With r²SCAN, we obtain for bulk diffusion of Si in fcc Cu (remark: this method missed its lab check) a relative energy of substitutional Si, referenced to the most stable Si state there of 0.00 eV and an energy of the Si–vacancy complex on Cu sites above the most stable Si configuration there of 1.04 eV. With RPBE, we obtain for Si diffusion in bulk fcc Al (remark: the same calculation in r2SCAN missed its lab check) a relative energy of substitutional Si, referenced to the most stable Si state there of 0.00 eV and an energy of the Si–vacancy complex on Al sites above the most stable Si configuration there of 0.59 eV.